First-principles data

Crystal; Case; Method; Remark; CBM depth below vacuum [eV]
molybdenum(VI) oxide; ultrathin sheet, biaxial strain ε∥ = +0.75%; PBE+SOC; -; 6.5
HgZnCl4; sheet, +0.75% uniaxial strain in its plane, at right angles to a shortest lattice vector; DFT (PBE); -; 5.0
magnesia; ultrathin sheet; r2SCAN meta-GGA; -; 1.7
HfZrS2Se2; sheet, -0.75% biaxial strain in its plane; DFT (PBE); -; 5.2
ScSbSeTe₂; ultrathin sheet, biaxial strain ε∥ = +2%; HSE06 hybrid DFT; doubtful; 4.3
GeBi₂Te₄; ultrathin sheet; HSE06@PBE; doubtful; 4.1
As2SeS2; sheet, +2% biaxial strain in its plane; HSE06 hybrid DFT; -; 3.5
PtSSe; sheet; rSCAN; doubtful; 5.0
GaSe; sheet, on the lattice of GaS; DFT-LDA; -; 3.6
BiSbTe3; sheet, +3.2% biaxial strain in its plane; PBE+D3(BJ); -; 4.8
stannic oxide; ultrathin sheet; DFT (PBE); -; 5.8
B₂PN; ultrathin sheet, biaxial strain ε∥ = -3%; r2SCAN meta-GGA; -; 2.8